β1-Cu3Al, -1.5% (110) biaxial strain by DFT (LDA) -> calculated VBM–CBM gap 0.00 eV
Zn3Al4Ga in R-3m, [1-100], [11-20] shear strain component = +3.6% by DFT-r2SCAN -> ⟨d_NN⟩ 2.734 Å, minimum first-shell distance around Zn 2.734 Å, longest Zn bond length in the first coordination shell 2.904 Å
NbW5Mo in Fmm2 by r2SCAN+SOC -> DOS within ~0.2 eV of E_F 0.393 states/eV per atom
Ba2PtNiO6 in Fm-3m by MACE-MPA-0 (machine-learned potential) -> lowest zone-center optical phonon frequency (negative if imaginary) 76.34 cm-1
HgMoO4 in I41/a by r2SCAN+rVV10 (remark: without LO-TO splitting) -> top zone-centre optical mode 868 cm-1
NbWGe2Si2 in C2/m, +0.8% (001) biaxial strain by PET-MAD-S 1.6 (machine-learned potential) -> strain-induced change in total energy 2.240 meV/atom, half-trace of the in-plane stress tensor (compression negative) 2.994 GPa
Rb3K2LiAs2 in R-3m, on the lattice of Rb3K2LiSb2 by DFT-r2SCAN -> Voigt–Reuss–Hill shear modulus 4.84 GPa, polycrystalline Young's modulus (Hill) 11.95 GPa, C11 17.61 GPa, C12 6.26 GPa, C13 1.37 GPa
Sc3TiO in Pm-3m by DFT-r2SCAN (remark: not the ground state; doubtful: differences from other cells or methods may come from unequal k-meshes, smearings or other settings) -> maximum atom-resolved spin moment 1.707 Bohr magnetons
Al4GaNP4 in Imm2, -2% strain applied along the [001] axis by HSE06@PBE -> calculated VBM–CBM gap 1.36 eV
C12H8N2Te4 in P-1 by rVV10 -> cell volume per atom 13.1 Å3/atom
Sr2Ca3Ni2 in C2/m by DFT (LDA) -> DOS within ~0.2 eV of E_F 0.456 states/eV per atom
ZnCdSbN3 in Cm by DFT-HSE06 -> reflectance at 589 nm 20.96 %, refractive index at 589 nm 2.626, extinction coefficient k at 589 nm 0.378, refractive index at 193 nm 2.160, extinction coefficient k at 193 nm 1.002